Simulation summary

| formula | symmetry | functional | remark | result |
|---|---|---|---|---|
| RuSO4(201) surface | Cmcm | r²SCAN | - | vacuum work function 5.61 eV |
| Zn8P2SeS3Br2 | P-4 | HSE | - | calculated band gap including spin-orbit coupling 2.68 eV; decomposition energy (negative if stable) 16 meV per atom |
| Gd8Fe7O24 | P-1 | r²SCAN | - | volume 11.6 Å^3/atom |
| CsBaCa2Sb2 | P4/nmm | r2SCAN+rVV10 | the magnetic order is undecided | magnetization M 0.16 μB per atom |